Computed values

| Crystal | Case | Functional | Net spin on all the Hg atoms [electrons] | Net spin on all the In atoms [electrons] | Net spin on all the O atoms [electrons] |
|---|---|---|---|---|---|
| bixbyite In₂O₃ | Hg-on-In substitution, 0 charge state, spin-1/2, at the In site with 6 O neighbors at an average distance of 2.19 Å, near-C2 symmetry | PBEsol on HSE06 geometries | 0.21 | -0.01 | 0.80 |